DFT results

Crystal; Symmetry; Case; Method; Formation energy [eV/atom]
MgZnC; F-43m; 1/1 SL; SevenNet-l3i5 (machine-learned potential); 0.26